InBi4Se7 (space group #164), +1% biaxial strain in the (0001) plane
functional: r²SCAN+rVV10
V/N: 29 Å^3/atom

C6I2N4S2 (space group #14), at 6 GPa
functional: r²SCAN+D3(BJ)
lattice constant a: 3.615 Å
lattice parameter b: 7.165 Å
lattice parameter c: 15.64 Å
crystallographic density Dx: 3.726 g/cm3
mean NN distance: 1.487 Å

B13C2 (space group R-3m)
functional: PET-OMat-S (machine-learned potential)
V/N: 7 Å^3/atom

NaPrRuH6 (space group F-43m)
functional: PBEsol+U+SOC
net magnetic moment μ: 0.2 μB/atom